Simulation summary

Q: What does r2SCAN give for the sulfur-sulfur pair (SO–SO) in quartz (SiO2) [P3221] (charge 0) (remark: such values missed their lab check)?
A: The initial-state ΔE_B(O 1s), defective minus perfect crystal, for a single atom 2.5 Å from the defect centre (lower signed value of 2 site types there) is 0.07 eV, the O 1s BE shift vs. defect-free bulk in the initial-state approximation (single atom 2.5 Å from the defect centre, higher-valued of 2 environments at this distance) is 0.15 eV, the initial-state shift in O 1s core-electron binding energy (ΔCEBE) from its perfect-crystal value, for a single atom 2.6 Å from the defect center is 0.07 eV, the initial-state shift in O 1s core-electron binding energy (ΔCEBE) from its perfect-crystal value, for a single atom 3.2 Å from the defect center is 0.04 eV, the initial-state ΔE_B(O 1s), defective minus perfect crystal, for a single atom 3.3 Å from the defect centre (lower signed value of 2 site types there) is -0.08 eV and the O 1s BE shift vs. defect-free bulk in the initial-state approximation (single atom 3.3 Å from the defect centre, higher-valued of 2 environments at this distance) is -0.02 eV.

Task: estimate the CCSD(T)//ωB97X-D3(BJ) result for the loss of Cl⁻ from GeCl(NH2)3 on gas-phase electron attachment to leave neutral Ge(NH2)3 (remark: not checked against measurements).
Answer: E_th (thermochemical, 0 K) 0.77 eV

Task: estimate the transition-state theory on optB88-vdW//r2SCAN+rVV10 (no better than guessing on published processes) result for the initial uptake of bis(ethylcyclopentadienyl)ruthenium after the inhibitor 3-hexyne (100 Pa; a layer with a one-molecule gap in each cell wherever it stays) on Cu(111) (bare) versus SiOCH, represented by methylated amorphous SiO2 with 2.8 Si–CH3 and 1.4 OH per nm² (precursor at 10 Pa) (remark: r2SCAN+rVV10 missed its lab check on sticking probabilities; first steps on ideal surfaces, not a film's selectivity; one patch of a glass that a learned potential made; the limits are for a further step that takes 1 s or no time; the slab may have a lower form; this approach missed its lab check on selectivity; uptake on Cu(111) is rough; uptake on SiOCH may be too high).
Answer: log10 uptake-rate ratio, Cu(111) over SiOCH, at 150 °C (lower bound) 9.4, log10 uptake-rate ratio, Cu(111) over SiOCH, at 250 °C (lower bound) 9.8, log10 uptake-rate ratio, Cu(111) over SiOCH, at 350 °C (lower bound) 7.6, upper limit of log10(R_Cu(111)/R_SiOCH) for uptake at 150 °C 18.1, upper limit of log10(R_Cu(111)/R_SiOCH) for uptake at 250 °C 13.2 and upper limit of log10(R_Cu(111)/R_SiOCH) for uptake at 350 °C 10.4

Task: estimate the r2SCAN result for the Cl_O defect in a-In-Ga-Zn-O with a cation ratio of In:Ga:Zn = 5:1:6 (mean over sites) (remark: a learned potential made the glass; not checked against measurements).
Answer: ΔE_rxn of O vacancy filling (½Cl2 reference, charge 0 → +1, E_F = E_C, negative when favored) -2.19 eV and ΔE_rxn of O vacancy filling (½Cl2 reference, charge +2 → +1, E_F = E_C, negative when favored) -1.55 eV

Task: estimate the r2SCAN result for P at the Σ3 (111)[1-10] STGB in bcc W (interstitial, 2.87 solute atoms per nm²).
Answer: minimum P–W separation 2.29 Å, Bader charge on the phosphorus solute -1.08 e and solute-induced expansion normal to the boundary (relative to the clean boundary) 0.23 Å

Task: estimate the r2SCAN-D4/SMD//B3LYP-D4 result for the breaking of the Si-Ge bond in a cluster model of SiGe, Si(GeH3)3-GeH3, on reaction with HF in the aqueous phase (3 further explicit waters, etchant at 1 mol/L, associative path) (remark: this method missed its lab check; the change with temperature is unreliable; rough, as its top isn't a saddle; ωB97M-V's barriers for Ge and SiGe are far above those from measured etch rates).
Answer: log10 of the pseudo-first-order Eyring rate constant per bond in s⁻¹ at 80 °C and 1 mol/L etchant -7.1

Task: estimate the PBEsol ΔSCF on r2SCAN geometries result for Bi on Si's site next to Sb on Si's site in diamond cubic Si [Fd-3m] (charge 0, atom: Si with 3 Si at 2.33 to 2.35 Å and 1 Sb at 2.52 Å, 2.5 Å from the defect) (remark: such values missed their lab check; one k-point can split like atoms by about 0.3 eV; the frozen core may make Si's shifts 10 to 20% too large).
Answer: Si 2p BE shift vs. pristine crystal 0.10 eV

Q: What does rev-vdW-DF2 give for the reaction Ni(dmap)* → Ni(CH3N(CH3)CH2C(CH3)O)* + H* on Ni/Si-terminated NiSi(010) (axes b < a < c) (dmap: 1-dimethylamino-2-propoxide) (remark: the barrier may be too low, as DFT didn't follow the whole path)?
A: The breaking C-H bond distance at the TS is 1.69 Å, the ν‡ (magnitude of the imaginary frequency, fixed slab) is 529 cm^-1, the net charge on the adsorbate at the saddle point (Bader partitioning) is -0.83 e and the ZPE correction to the forward barrier is -0.21 eV.

Q: What does rev-vdW-DF2//r2SCAN+rVV10 give for (cyclopentadienyl)trimethoxohafnium adsorbed on w-CoO(0001) with a bridging OH density of 5.7 × 10¹⁴ cm⁻² (Co native oxide model) (1.40 nm² cell) (remark: not checked against measurements; includes a rearrangement of the surface; this method nearly closes the oxide's gap)?
A: The molecular ΔE_ads (negative for binding) is -1.89 eV.

Q: What does r2SCAN ΔSCF on r2SCAN+rVV10 geometries give for a surface Ru atom (bonded to 9 Ru, and to N of the adsorbate; 0.2 Å above the adsorbate-free surface's top heavy atom; one of 3 alike) beside intact adsorbed ZrCp(NMe2)3 on bare Ru(0001) (coverage 0.99 per nm²) (remark: its lab check passed, but had no case like this)?
A: The Ru 3d5/2 core-level binding energy relative to E_F (calibrated against one experimental peak) is 279.80 eV, the Ru 3d5/2 binding energy shift relative to the substrate peak is -0.20 eV, the ΔBE_initial(Ru 3d5/2) vs. substrate peak is -0.20 eV and the ΔBE_final(Ru 3d5/2) vs. substrate peak is 0.00 eV.

Task: estimate the ωB97M-V//ωB97X-D3(BJ) result for gaseous ZrCpCl2⁻ (anion of: dichloro(cyclopentadienyl)zirconium) (remark: a ground state's spin is unsure).
Answer: ground state multiplicity M 3

Task: estimate the HSE06 ΔSCF on r2SCAN geometries result for a Zn atom (neighbours O at 1.87, 1.92, 1.94 and 2.13 Å; nearest metal Zn at 3.05 Å) in amorphous InGaZnO4 (defect-free, quenched sample 8) (remark: not checked against measurements; a learned potential made the glass).
Answer: ΔBE(Zn 2p) relative to the Zn mean in the defect-free film -0.47 eV

Task: estimate the transition-state theory on ωB97M-V//r2SCAN+rVV10 result for the reaction C5H13O2Si* + H2 → C5H14O2Si + H* at a full inhibitor layer of trimethoxy(propyl)silane (bound by Si(nPr)(OMe)3 + H* → SiC5H13O2* + CH4O; 1.6 per nm²) on amorphous Ta2O5 with 4.7 OH/nm² (1.27 nm² cell, gas at 10 Pa) (remark: r2SCAN+rVV10 missed its lab check on layers' densities and losses; one patch of a glass that a learned potential made; the loss may only thin the layer; the slab has a lower form).
Answer: lg(r_net / s⁻¹) per site, competing pathways excluded, T = 150 °C -27.1, lg(r_net / s⁻¹) per site, competing pathways excluded, T = 250 °C -21.4, lg(r_net / s⁻¹) per site, competing pathways excluded, T = 350 °C -17.5 and lg(r_net / s⁻¹) per site, competing pathways excluded, T = 450 °C -14.7

Q: What does HSE06 give for a Si atom (bonded to 1 O at 1.67 Å and 3 C at 1.88 Å; 0.8 Å into the 4H-SiC from the interface at the Si face (0001) of 4H-SiC) in a stack of Al2O3 on 4H-SiC(0001) (remark: one small model of the interface)?
A: The ground-state intrinsic atomic orbital (IAO) charge on the silicon atom is 1.28 e.

Task: estimate the r2SCAN+rVV10 result for a 4-atom Ru cluster on monolayer MoSe2 (lowest form found, unreacted with the surface) (remark: this method missed its lab check).
Answer: −E_form per atom of the adsorbed cluster, relative to isolated adatoms (positive = stable) 1.16 eV, dissociation energy for loss of one atom as an isolated adatom 2.30 eV, formation energy per atom with respect to bulk metal 3.06 eV and E_b/n relative to isolated gas-phase atoms (positive = bound) 3.61 eV

Q: What does rev-vdW-DF2 give for Mo–O bond cleavage (MoO* → Mo* + O*) on the Si termination of hexagonal MoSi2(10-11) (remark: this method missed its lab check; the saddle has no imaginary mode on a rigid slab; the barrier may be far too high, as the path may not begin at the reactant's lowest pose)?
A: The forward activation barrier from the adsorbed reactant is 0.93 eV.

Q: What does r2SCAN give for Cu segregated at the Σ3 (111)[1-10] symmetric tilt grain boundary in fcc Rh (most stable site, one solute atom per 0.75 nm²)?
A: The shortest Cu–Rh interatomic distance involving the solute is 2.68 Å, the Bader charge on the Cu solute atom is 0.23 e and the Voronoi volume of the Cu solute is 13.6 Å^3.

Task: estimate the PBE0-D3(BJ) result for the gas-phase reaction BiH2 → BiH + H (remark: not checked against measurements; spin-orbit coupling is treated only roughly).
Answer: reaction enthalpy for bond cleavage at 298 K 199.9 kJ mol⁻¹ and reaction entropy change at 298 K, 1 bar 87 J/(mol K)

Q: What does ωB97X-D3(BJ) give for gaseous RuO3(OSiH3)(OH) (remark: a species has a lower, rearranged form)?
A: The electric dipole moment is 1.53 D.

Task: estimate the ωB97M(2)//PBE0-D3(BJ) result for the gas-phase reaction SiH3(NSi2H6) + NH3 → SiH3(NH2) + disilazane (NSi2H6: disilylamido) (remark: not checked against measurements).
Answer: reaction enthalpy at 298 K 15.4 kJ mol⁻¹

Q: What does r2SCAN+rVV10 give for the reaction Cl* + H* → HCl(g) (recombinative desorption) at neighbouring atoms of two dimers in one row (Ge-Cl and Ge-H) on Ge monolayer on Si(001)-(2×1), bare except at the reaction site (2.36 nm² cell) (remark: not checked against measurements)?
A: The reaction energy including product desorption is 1.76 eV, the reaction energy, final state = products on the surface before desorption is 1.31 eV and the ΔE_des of the gaseous product is 0.45 eV.

Task: estimate the a mean-field microkinetic model on r2SCAN+rVV10//rev-vdW-DF2 (worse than guessing on published processes) result for thermal ALD of NbSi2 on Si-terminated NbSi2(10-12) from Nb(CH3)3Cl2, then SiH3Cl (doses: 10 Pa for 2 s then 100 Pa for 10 s, with 5 s purges) (remark: this model missed its lab check; the model has no sink for the precursor's carbon, so any that stays limits growth; some by-products' volatility is assumed; saturation is unsure, as dense layers rebuild the surface; no growth of NbSi2, with solid SiC favoured; that may be false, as this functional puts deposition too far uphill).
Answer: net GPC (Nb, 200 °C) 0.00 atoms/nm², net GPC (Si, 200 °C) 0.00 atoms/nm², net GPC (Nb, 300 °C) 0.018 atoms/nm² and net GPC (Si, 300 °C) 0.036 atoms/nm²

Q: What does LDA give for cubic zinc-blende GaN with 25% of the cations substituted by Sb (stress-free, one quasi-random Ga36Sb12N48 cell) (remark: not checked against measurements)?
A: The total energy difference with respect to the wurtzite phase is 31.9 meV per formula unit.

Task: estimate the HSE06-D3(BJ)//r2SCAN+rVV10 result for the reaction OH* + BuSH → SBu* + H2O (BuSH = butanethiol) on native oxide of tungsten, modeled as amorphous WO3 with 4.1 OH per nm² (1.46 nm² cell) (remark: r2SCAN+rVV10 missed its lab check on barriers; from a constrained structure, not a true saddle; one patch of a glass that a learned potential made).
Answer: reaction barrier from the adsorbed state 1.52 eV and saddle-point energy relative to the isolated reactants 0.51 eV